{"compound": "alpha-quartz SiO2", "space_group": "P3_221, #154", "system": "interstitial H atom complexed with a S dopant on an O site, charge -1, C1 symmetry, local vibrational mode: the only one, mainly a stretch of Si-H", "method": "PBEsol at r2SCAN's lattice", "harmonic wavenumber [1/cm]": 2124}
{"compound": "diamond cubic Si", "space_group": "Fd-3m", "system": "Sb on Si's site next to interstitial O, charge +1, C1 but nearly Cs symmetry, local vibrational mode: the 2nd highest of 2, mostly of atoms other than the defect's O", "method": "DFT-r2SCAN", "harmonic wavenumber [1/cm]": 626, "vibrational wavenumber in the harmonic approximation using a cell with 64 sites and a single k point [1/cm]": 633}
{"compound": "β-Si3N4", "space_group": "P63/m", "system": "P on Si's site next to interstitial O, charge -1, Cs symmetry, local vibrational mode: the 2nd highest of 2 found about its light atoms, mostly of atoms other than the defect's P and O, in a phonon gap", "method": "RPBE at r2SCAN's lattice", "remark": "its lab check passed, but had no case like this", "harmonic wavenumber [1/cm]": 797}